Simulation summary

Compound; Case; Theory; Remark; Zero-point correction to the reaction energy (from the separated reactants to the separated products) [eV]
(2×1) Si(100) with Cl on every dimer atom, one each; etch step (*Si)2(*SiCl)Si• + Br2(g) → (*Si)2(*SiCl)SiBr + Br(g) (the dangling bond taking Br from Br2), 1.18 nm^2 surface supercell; r2SCAN+rVV10; without the halogen atom's spin-orbit coupling; 0.01